Calculations on the (061) face of Co5Ni7 in Cmmm, No. 65 with r2SCAN meta-GGA yield a work function Φ of 4.98 eV.
With r2SCAN meta-GGA, we obtain for the (121) surface of SrNbO3 in Pnma a work function Φ of 2.64 eV.
Calculations on the (20-1) surface of La4IrO7 in C2/m with r2SCAN meta-GGA yield a work function Φ of 3.45 eV.
With r2SCAN meta-GGA, we obtain for the (112) face of NbGa2Al in I4/mmm, No. 139 a work function Φ of 4.23 eV.
Calculations on the (100) face of FePt2SbO8 in P2, No. 3 with r2SCAN+U yield a work function Φ of 6.82 eV.
Calculations on the (10-10) surface of Cu7Ge2 in P-62m with DFT (PBEsol) yield a work function Φ of 4.60 eV.
With r2SCAN meta-GGA, we obtain for the (311) face of NaCl-type LaO a work function Φ of 2.44 eV.
With r2SCAN meta-GGA, we obtain for the (0001) face of Zn2In in P63/mmc, No. 194 a work function Φ of 4.15 eV.
Calculations on the (11-1) surface of ZnRuO4 in P2/c with r2SCAN meta-GGA yield a work function Φ of 6.59 eV.
With r2SCAN meta-GGA, we obtain for the (111) face of L21 AgAuZn2 a work function Φ of 4.22 eV.
Calculations on the (30-31) surface of Rh3PbSn2 in P-62m with r2SCAN meta-GGA yield a work function Φ of 4.38 eV.
With r2SCAN+rVV10, we obtain for the (112) face of MgGaAl2 in P4/mmm, No. 123 a work function Φ of 4.18 eV.
With r2SCAN meta-GGA, we obtain for the (111) surface of TiNiPd2 in P4/mmm (no spin) a work function Φ of 4.97 eV.
With r2SCAN meta-GGA, we obtain for the (100) face of MnCu3 in I4/mmm, No. 139 a work function Φ of 4.21 eV.
Calculations on the (100) face of LuYCo4 in F-43m, No. 216 with r2SCAN meta-GGA yield a work function Φ of 3.33 eV.
Calculations on the (316) surface of W7N in I4/m with r2SCAN meta-GGA yield a work function Φ of 4.34 eV.